Simulation summary

At the r2SCAN level, Pb2YNbO6 in Fm-3m, cubic (remark: doubtful) shows a hole conductivity effective mass (directional harmonic mean) of 1.710 m_0. According to PBE+D3(BJ), WMoS2Se2 in Pm, monoclinic (+1.5% (001) biaxial strain) has a hole conductivity effective mass (directional harmonic mean) of 0.716 m_0, an E_strain of 6.221 meV/atom and a half-trace of the in-plane stress tensor (compression negative) of 3.631 GPa. At the AM05 level, K2TaSbO6 in Fm-3m, cubic (remark: doubtful) shows a hole conductivity effective mass (directional harmonic mean) of 1.378 m_0. At the PBE level, SrAl2ZrO6 in P4/mmm shows a hole conductivity effective mass (directional harmonic mean) of 0.798 m_0. According to PBEsol, Cs2SnPbCl6 in P4/mmm has a hole conductivity effective mass (directional harmonic mean) of 0.108 m_0. At the PBE level, kappa-Al2O3 (+1.5% [001]/[010] shear strain) (remark: doubtful) shows a hole conductivity effective mass (directional harmonic mean) of 6.223 m_0. According to AM05, Y2MgP2Br2 in R3m, rhombohedral has a hole conductivity effective mass (directional harmonic mean) of 1.662 m_0. At the LDA level, InAl3O6 in R3 shows a hole conductivity effective mass (directional harmonic mean) of 2.167 m_0.